Crystal  Method  Radius of the largest interstitial hole, to the nearest nucleus [Å]
fcc Rh Σ5 (670)/(9-20)[001] ATGB  r2SCAN meta-GGA  2.20